DFT results

Ni<sub>2</sub>AlSi<sub>3</sub> [#115], spin-orbit: if heavy / r²SCAN / r2SCAN resistivity of a square wire of width 8 nm at 300 K, including any spin-orbit correction: 18.9 uOhm cm
Y<sub>4</sub>ZnS<sub>3</sub> [#221], spin-orbit: if heavy / r²SCAN / r2SCAN resistivity of a square wire of width 8 nm at 300 K, including any spin-orbit correction: 75.7 uOhm cm
SrMg<sub>3</sub>Zn<sub>2</sub> [#191] / r²SCAN / r2SCAN resistivity of a square wire of width 8 nm at 300 K, including any spin-orbit correction: 22.7 uOhm cm / τ<sub>Drude</sub> (300 K, r2SCAN, SOC-corrected where applicable): 11.5 fs / electron-phonon resistivity at 77 K in the Ziman approximation: 3.53 uOhm cm / Drude plasma frequency from r2SCAN, SOC-corrected where applicable: 4.64 eV / r2SCAN phonon-limited temperature coefficient of resistivity α at 300 K with any correction for spin-orbit coupling: 0.355 % per K / resistivity along the most resistive direction divided by that along the least resistive (r²SCAN, any spin-orbit correction included): 1.61
Mg<sub>2</sub>Ti<sub>3</sub>AlB<sub>12</sub> [#191], spin-orbit: if heavy / r²SCAN / r2SCAN resistivity of a square wire of width 8 nm at 300 K, including any spin-orbit correction: 17.5 uOhm cm
CoNi<sub>2</sub>Ga<sub>2</sub>Ge [#38], spin-orbit: if heavy / r²SCAN / r2SCAN resistivity of a square wire of width 8 nm at 300 K, including any spin-orbit correction: 5.1 uOhm cm
YSc<sub>2</sub>Ti<sub>3</sub>B<sub>12</sub> [#191], spin-orbit: if heavy / r²SCAN / r2SCAN resistivity of a square wire of width 8 nm at 300 K, including any spin-orbit correction: 18.2 uOhm cm
Ti<sub>3</sub>O<sub>2</sub> [#167], spin-orbit: if heavy / r²SCAN / r2SCAN resistivity of a square wire of width 8 nm at 300 K, including any spin-orbit correction: 88.5 uOhm cm
Y<sub>2</sub>Zr<sub>3</sub>Ru<sub>2</sub> [#15], spin-orbit: if heavy / r²SCAN / r2SCAN resistivity of a square wire of width 8 nm at 300 K, including any spin-orbit correction: 203.7 uOhm cm
Li<sub>2</sub>H [#166], spin-orbit: if heavy / r²SCAN / r2SCAN resistivity of a square wire of width 8 nm at 300 K, including any spin-orbit correction: 28.3 uOhm cm
Fe<sub>4</sub>Co<sub>4</sub>GaAl<sub>4</sub>Si<sub>3</sub> [#215], spin-orbit: if heavy / r²SCAN / r2SCAN resistivity of a square wire of width 8 nm at 300 K, including any spin-orbit correction: 29.7 uOhm cm
Sc<sub>3</sub>Se<sub>4</sub> [#12], spin-orbit: if heavy / r²SCAN / r2SCAN resistivity of a square wire of width 8 nm at 300 K, including any spin-orbit correction: 55.1 uOhm cm
TiNbMo<sub>2</sub>N<sub>2</sub> [#99], spin-orbit: if heavy / r²SCAN / r2SCAN resistivity of a square wire of width 8 nm at 300 K, including any spin-orbit correction: 31.0 uOhm cm
NbGe2 [P6222], spin-orbit: if heavy / r²SCAN / r2SCAN resistivity of a square wire of width 8 nm at 300 K, including any spin-orbit correction: 58.2 uOhm cm
CaY<sub>2</sub>Cu<sub>15</sub> [#191], spin-orbit: if heavy / r²SCAN / r2SCAN resistivity of a square wire of width 8 nm at 300 K, including any spin-orbit correction: 12.2 uOhm cm
ScMg<sub>2</sub>AlB<sub>8</sub> [#191], spin-orbit: if heavy / r²SCAN / r2SCAN resistivity of a square wire of width 8 nm at 300 K, including any spin-orbit correction: 19.1 uOhm cm
ScGe<sub>2</sub> [#63], spin-orbit: if heavy / r²SCAN / r2SCAN resistivity of a square wire of width 8 nm at 300 K, including any spin-orbit correction: 24.4 uOhm cm